DFT results

r²SCAN run on amorphous InGaZnO4 of low density (5.24 g/cm³), O atom (bonded to 2 In and 2 Zn; to 1 In, 1 Ga and 2 Zn without the defect; 3.17 Å from the defect) at an O vacancy holding one H (charge -1; as H on metal; the missing O was bonded to 2 In and 1 Zn; nearest metals In at 1.6 Å, In at 1.8 Å, Zn at 2.2 Å, Zn at 2.6 Å and In at 3.4 Å) (remark: not checked against measurements; a learned potential made the glass; metals trap two of the electrons, and in HSE06 such forms are almost never as stable as charge +1; without the cell's charged background, about 0.2 eV higher per unit of positive charge; with the core hole its sign may differ) finished: initial-state O 1s core-level binding energy shift relative to the O average in the defect-free film = 0.06 eV, initial-state oxygen 1s core-electron binding energy minus that of the same atom without the defect = 0.33 eV
r²SCAN run on amorphous indium gallium zinc oxide with an atomic ratio of In:Ga:Zn = 5:1:3, O atom (bonded to 3 In and 1 Zn; to 3 In without the defect; 2.52 Å from the defect) at an O vacancy (charge +2; the missing O was bonded to 3 In and 1 Zn; nearest metals Zn at 2.1 Å, In at 2.5 Å, In at 2.8 Å, In at 2.9 Å and Zn at 3.2 Å) (remark: not checked against measurements; a learned potential made the glass; includes a lasting rearrangement of the glass; without the cell's charged background, about 0.2 eV higher per unit of positive charge; with the core hole its sign may differ) finished: initial-state O 1s core-level binding energy shift relative to the O average in the defect-free film = -0.03 eV, initial-state oxygen 1s core-electron binding energy minus that of the same atom without the defect = 0.22 eV
r²SCAN run on amorphous indium gallium zinc oxide with an atomic ratio of In:Ga:Zn = 2:1:1, O atom (bonded to 1 In, 1 Ga and 1 Zn; 3.61 Å from the defect) at an O vacancy holding one H (charge +1; as H on metal; the missing O was bonded to 2 In and 2 Zn; nearest metals Zn at 1.8 Å, Zn at 2.0 Å, In at 2.3 Å, In at 2.6 Å and Ga at 3.4 Å) (remark: not checked against measurements; a learned potential made the glass; without the cell's charged background, about 0.2 eV higher per unit of positive charge; with the core hole its sign may differ) finished: initial-state O 1s core-level binding energy shift relative to the O average in the defect-free film = -0.16 eV, initial-state oxygen 1s core-electron binding energy minus that of the same atom without the defect = -0.02 eV
r²SCAN run on amorphous indium gallium zinc oxide with an atomic ratio of In:Ga:Zn = 2:1:2, interstitial H (charge +1) (remark: not checked against measurements; a learned potential made the glass; without the cell's charged background, about 0.2 eV higher per unit of positive charge; with the core hole its sign may differ; some sites aren't minima in HSE06; some sites include a lasting rearrangement of the glass) finished: initial-state O 1s core-electron binding energy shift (ΔCEBE) from the same atoms in the defect-free host, averaged over non-hydroxyl O within 4 Å of the defect, mean of 14 sites sampled = 0.10 eV, initial-state O 1s BE shift (avg. over non-OH O within 4 Å of the defect vs. same atoms without it, min. of 14 sites) = -0.04 eV, highest of 14 per-site averages of the initial-state O 1s XPS binding energy shift for non-hydroxyl oxygen within 4 Å of the defect, with respect to the same atoms in its absence = 0.22 eV